First-principles data

Q: What does PBEsol give for the band of the symmetric N-C stretch of CH3 bonded to N (the lower in wavenumber of 2 such; one mode per cell) at the reacting site after the step SiMe2(NMe2)2 → SiMe2(NMe2)* + NMe2* on bare (1̄11) surface of monoclinic HfO₂ (simulation cell of 1.3 nm²) (remark: not checked against measurements; the product may have lower forms)?
A: The surface-normal component of the infrared intensity per cell is 110 km/mol.